## AsCl2Br [P1, triclinic], under an applied pressure of 2 GPa
LDA results
remark: doubtful: it relaxed to a cell whose proportions differ from the given one's by over 8%
lowest optical phonon at the zone centre (negative if imaginary): 79.30 cm⁻¹

## RaSrF2 [R-3m, rhombohedral]
HSE06 results
remark: without LO-TO splitting
top optical phonon: 274 cm⁻¹